First-principles data

Compound & Case & Functional & Mean net charge of the outer water shell from IAO population analysis [e] \\
\hline
hydrated CH$_{3}$N$_{4}$⁺ ion in solution & singlet, protonated at ring N ×2; ligand, in any protonation state: tetrazolate & ωB97M-V/SMD//B3LYP-D4 with 12 explicit outer waters & 0.29 \\